DFT results

PBE+U run on Cr1 O3 Sc1 [R3c], spins antiparallel between neighbouring (10-10) planes finished: total magnetic moment per atom = 0.0 μB/atom
RPBE run on NiAs-type PtBi [P63/mmc] finished: density of states N(E) averaged over approximately EF ± 0.2 eV = 0.461 states/eV per atom, mean carrier speed at the Fermi energy = 9.018 10⁵ m/s
PET-MAD-S 1.6 (machine-learned potential) run on ordered K0.5Na0.5I [R-3m], under biaxial strain of +3% in the (0001) plane finished: volume per atom = 40 A^3/atom
PET-OMAD-S (machine-learned potential) run on Sc2Ga3Al3N8 [Pm] finished: bulk modulus K = 174 GPa